| Formula | Symmetry | Theory | Result |
|---|---|---|---|
| BaMg2P2 | P-3m1 | r2SCAN+rVV10 | rms displacement at 298 K (Ba, c) 0.092 Å; rms displacement at 298 K (Ba, perpendicular to c) 0.091 Å; rms displacement at 298 K (Mg, c) 0.089 Å; rms displacement at 298 K (Mg, perpendicular to c) 0.096 Å; rms displacement at 298 K (P, c) 0.084 Å; rms displacement at 298 K (P, perpendicular to c) 0.085 Å |
| Eu(OH)I | C2/m | r²SCAN | rms displacement at 298 K (H, a) 0.150 Å; rms displacement at 298 K (H, b) 0.227 Å; rms displacement at 298 K (H, c) 0.253 Å; rms displacement at 298 K (I, a) 0.132 Å; rms displacement at 298 K (I, b) 0.152 Å; rms displacement at 298 K (I, c) 0.152 Å |
| Be2SnGeP4 | I-4 | r²SCAN | rms displacement at 298 K (P, c) 0.077 Å; rms displacement at 298 K (P, perpendicular to c) 0.077 Å |
| CsTbSiS4 | P212121 | r2SCAN+rVV10 | rms displacement at 298 K (Cs, a) 0.211 Å; rms displacement at 298 K (Cs, b) 0.140 Å; rms displacement at 298 K (Cs, c) 0.125 Å; rms displacement at 298 K (Tb, a) 0.100 Å; rms displacement at 298 K (Tb, b) 0.101 Å; rms displacement at 298 K (Tb, c) 0.110 Å |
| CsYCdTe3 | Cmcm | r2SCAN+rVV10 | rms displacement at 298 K (Cd, a) 0.128 Å; rms displacement at 298 K (Cd, b) 0.154 Å; rms displacement at 298 K (Cd, c) 0.117 Å; rms displacement at 298 K (Te, a) 0.115 Å; rms displacement at 298 K (Te, b) 0.126 Å; rms displacement at 298 K (Te, c) 0.115 Å |
| NASICON sodium titanium phosphate | - | r²SCAN | rms displacement at 298 K (O, c) 0.104 Å; rms displacement at 298 K (O, perpendicular to c) 0.106 Å |
| Ca2Cu2ZrS5 | C2/m | r²SCAN | rms displacement at 298 K (Zr, a) 0.097 Å; rms displacement at 298 K (Zr, b) 0.085 Å; rms displacement at 298 K (Zr, c) 0.092 Å; rms displacement at 298 K (S, a) 0.095 Å; rms displacement at 298 K (S, b) 0.089 Å; rms displacement at 298 K (S, c) 0.098 Å |
| Ga2GeO4F2 | Pnma | r²SCAN | rms displacement at 298 K (O, a) 0.072 Å; rms displacement at 298 K (O, b) 0.068 Å; rms displacement at 298 K (O, c) 0.076 Å; rms displacement at 298 K (F, a) 0.097 Å; rms displacement at 298 K (F, b) 0.091 Å; rms displacement at 298 K (F, c) 0.091 Å |
| BABF | P-62c | r²SCAN | rms displacement at 298 K (O, c) 0.118 Å; rms displacement at 298 K (O, perpendicular to c) 0.077 Å; rms displacement at 298 K (F, c) 0.089 Å; rms displacement at 298 K (F, perpendicular to c) 0.121 Å |
| Y3O2F5 | Pnma | r²SCAN | rms displacement at 298 K (Y, a) 0.063 Å; rms displacement at 298 K (Y, b) 0.071 Å; rms displacement at 298 K (Y, c) 0.065 Å; rms displacement at 298 K (O, a) 0.069 Å; rms displacement at 298 K (O, b) 0.074 Å; rms displacement at 298 K (O, c) 0.077 Å |
| Cu2Sc2O5 | Pna21 | r²SCAN | rms displacement at 298 K (Cu, a) 0.068 Å; rms displacement at 298 K (Cu, b) 0.096 Å; rms displacement at 298 K (Cu, c) 0.067 Å; rms displacement at 298 K (Sc, a) 0.070 Å; rms displacement at 298 K (Sc, b) 0.065 Å; rms displacement at 298 K (Sc, c) 0.071 Å |
| BaCaGe | P4/nmm | r²SCAN | rms displacement at 298 K (Ba, c) 0.119 Å; rms displacement at 298 K (Ba, perpendicular to c) 0.162 Å; rms displacement at 298 K (Ca, c) 0.126 Å; rms displacement at 298 K (Ca, perpendicular to c) 0.107 Å; rms displacement at 298 K (Ge, c) 0.109 Å; rms displacement at 298 K (Ge, perpendicular to c) 0.116 Å |
| monoclinic libethenite (copper hydroxide phosphate) | - | r²SCAN | rms displacement at 298 K (P, a) 0.078 Å; rms displacement at 298 K (P, b) 0.082 Å; rms displacement at 298 K (P, c) 0.074 Å; rms displacement at 298 K (O, a) 0.109 Å; rms displacement at 298 K (O, b) 0.108 Å; rms displacement at 298 K (O, c) 0.102 Å |
| MgCdGe2As4 | I-4 | r2SCAN+rVV10 | rms displacement at 298 K (Mg, c) 0.128 Å; rms displacement at 298 K (Mg, perpendicular to c) 0.117 Å; rms displacement at 298 K (Cd, c) 0.133 Å; rms displacement at 298 K (Cd, perpendicular to c) 0.124 Å; rms displacement at 298 K (Ge, c) 0.094 Å; rms displacement at 298 K (Ge, perpendicular to c) 0.098 Å |
| schaurteite (Ca3Ge(SO4)2(OH)6·3H2O) | - | r²SCAN | rms displacement at 298 K (Ca, c) 0.084 Å; rms displacement at 298 K (Ca, perpendicular to c) 0.096 Å; rms displacement at 298 K (Ge, c) 0.063 Å; rms displacement at 298 K (Ge, perpendicular to c) 0.081 Å; rms displacement at 298 K (H, c) 0.156 Å; rms displacement at 298 K (H, perpendicular to c) 0.177 Å |
| Rb3VO(CO3)(O2)2 | Cm | r²SCAN | rms displacement at 298 K (Rb, a) 0.167 Å; rms displacement at 298 K (Rb, b) 0.143 Å; rms displacement at 298 K (Rb, c) 0.141 Å; rms displacement at 298 K (V, a) 0.122 Å; rms displacement at 298 K (V, b) 0.125 Å; rms displacement at 298 K (V, c) 0.112 Å |